Computed values

At the r2SCAN level, an O atom (bonded to 2 Ga and 1 Zn; 2.97 Å from the defect) at an O vacancy holding one H (charge -1; as H on metal; the missing O was bonded to 2 Ga and 2 Zn; nearest metals Zn at 1.3 Å, Zn at 1.6 Å, Ga at 2.3 Å, In at 2.8 Å and Ga at 3.2 Å) in amorphous InGaZnO4 (cooled at 3 K/ps) (remark: such values missed their lab check; a learned potential made the glass; it may ionize in a larger cell; metals trap two of the electrons, and in HSE06 such forms are almost never as stable as charge +1) shows a ¹⁷O quadrupolar coupling constant C_Q of 3.80 MHz and a quadrupole asymmetry parameter η of 0.63. According to optB88-vdW//rev-vdW-DF2, the elementary step Al(C<sub>2</sub>H<sub>5</sub>)<sub>3</sub>Cl* + Rh(CO)<sub>2</sub>* → Al(C<sub>2</sub>H<sub>5</sub>)<sub>2</sub>Cl* + Rh(C<sub>2</sub>H<sub>5</sub>)(CO)<sub>2</sub>* on Al/Rh-terminated RhAl(110) (remark: this method puts whole depositions too far uphill) has a reaction energy relative to isolated adsorbed species, without coadsorbate interactions of -0.49 eV. According to ωB97M-V/SMD//B3LYP-D4, NH<sub>2</sub>O⁻-induced rupture of the Si–O linkage of Si(OH)<sub>3</sub>-OH in aqueous medium (1 M etchant, 3 more waters treated explicitly, associative channel) (remark: this method missed its lab check) has a gas-phase electronic energy component of the Gibbs free energy of activation at 25 °C of 50.7 kJ/mol, a continuum solvation contribution to ΔG‡ at 25 °C of 14.9 kJ/mol, a ZPE part of the Gibbs barrier (25 °C) of -2.6 kJ/mol, a thermal enthalpy term ΔH‡_therm of the Gibbs energy of activation at 25 °C of -3.5 kJ/mol and a contribution of the entropy of activation to ΔG‡ at 25 °C (−TΔS‡) of 10.6 kJ/mol. According to r2SCAN, an O atom (bonded to 2 In, 1 Ga and 1 Zn at 1.88 to 2.17 Å) in amorphous mixed oxide of indium, gallium and zinc in the atomic proportions 2:1:1 (melt-quench model no. 1, without defects) (remark: such values missed their lab check; a learned potential made the glass) has a ¹⁷O quadrupolar coupling constant C_Q of -3.56 MHz and a quadrupole asymmetry parameter η of 0.56. According to r2SCAN+rVV10, the reaction O-H* + Hf(MeCp)2Me2 → O-Hf(MeCp)2Me* + CH4 (Hf(MeCp)2Me2 = dimethylbis(methylcyclopentadienyl)hafnium) at a full inhibitor layer of acetic acid (bound by AcOH + OH* → C2H3O2* + H2O; 6.7 per nm²), less one molecule per cell, on amorphous HfO<sub>2</sub> surface bearing 6.7 OH groups per nm² (slab cell with a surface area of 1.19 nm²) (remark: a surface atom is drawn up, over an unknown barrier; an unconfirmed saddle; one patch of a glass that a learned potential made) has a reacting H···C separation at the transition state of 1.43 angstrom, a reacting Hf···O separation at the transition state of 2.28 angstrom, a reacting O···H separation at the transition state of 1.17 angstrom and a reacting Hf···C separation at the transition state of 2.56 angstrom. At the r2SCAN-D4//PBE0-D3(BJ) level, the gas-phase reaction Mo(iPrCp)2H2 + NH3 → Mo(iPrCp)H2(NH2) + iPrCpH (remark: not checked against measurements) shows a reaction enthalpy at 298 K of 206.2 kJ/mol. According to PBEsol + Kubo-Greenwood, randomly placed Si atoms on Rh sites in Rh2Si (Pnma) (6.2 per 100 lattice sites, or 9% of the Rh sites, atoms at rest, averaged over directions) (remark: not checked against measurements; the perfect host distorts too) has a ρ<sub>0</sub> of 164 micro-ohm cm and a residual electrical resistivity normalized by defect concentration of 26 μΩ cm per % of sites. At the transition-state theory on r2SCAN+rVV10 level, the reaction Ru(tmm)(CO)3 → Ru(tmm)(CO)2* + CO (Ru(tmm)(CO)3 = tricarbonyl(trimethylenemethane)ruthenium) at a full inhibitor layer of butylphosphonic acid (bound by BuPO3H2 + OH* → PC4H10O3* + H2O; 5.4 per nm²) on amorphous Al<sub>2</sub>O<sub>3</sub> surface bearing 7.2 OH groups per nm² (at a gas pressure of 10 Pa, in a 1.11 nm² simulation cell) (remark: not checked against measurements; a structure isn't fully relaxed; a surface atom is drawn up, over an unknown barrier; from a constrained structure, not a true saddle; one patch of a glass that a learned potential made; the reference layer relaxed to a lower form; the slab has a lower form; with estimated vibrations) shows a log10 of the pre-exponential factor for the reaction from the adsorbed state in s⁻¹ at 250 °C of 13.4 and a log10(k/s⁻¹) from the adsorbed state at 250 °C of -136.1. According to r2SCAN, C substituting for Si at the coincidence interface of tetragonal WSi2(110) with Si-terminated 3C-SiC(111) (most compressed Si site, solute density 1/0.71 nm⁻², coincidence cell 4:9, twist 0.2°, ε(SiC) = -1.7%, -2.5%) (remark: not checked against measurements; an idealized interface, with no sites tried inside the SiC; a lower, rearranged form isn't counted) has a segregation energy E<sub>seg</sub> (zero: solute substituting in bulk WSi<sub>2</sub>, negative: bound) of -0.41 eV. At the PBE0-D3(BJ) level, gaseous CrO2(NEt2)2 shows a magnitude of the dipole moment of 4.10 D, an ε<sub>HOMO</sub> of -6.19 eV, a computed ε<sub>LUMO</sub> − ε<sub>HOMO</sub> of 3.83 eV, a vibrational zero-point energy of 750.9 kJ/mol, a S°(298 K) of 553 J/(mol K) and a harmonic wavenumber of the strongest infrared band of 1045 cm⁻¹. At the HSE06 level, C on Si's site near the interface of SiO2 on the polar faces of 4H-SiC (1.4 Å into the 4H-SiC from interface 2, the C face, (000-1), of 4H-SiC against SiO2, at a site bonded to 4 C) (remark: one site in one model; one charge is only metastable; this method missed its lab check; includes rebonding) shows a Franck–Condon level for +1 → 0 above the valence band top of 4H-SiC of 1.78 eV, a reorganization energy in the final charge state, q = +1 → 0 of 1.85 eV and a mass-weighted distortion ΔQ (+1/0) of 3.8 amu^½ Å. According to RPBE on rescaled r2SCAN geometries, a free-standing 5.01 nm thick (100) film of Cu (#225) (28 atomic layers thick, [011] transport direction, T = 300 K) (remark: not checked against measurements) has a Sharvin conductance per unit width of 73.7 G₀/nm, a Sharvin conductance per unit cross section G<sub>Sh</sub>/A of 1.11 ×10¹⁵ S/m², a ballistic conductance per unit area normalised by its bulk value of 0.993 and a fraction of bulk conductivity at the same constant scattering time of 0.965.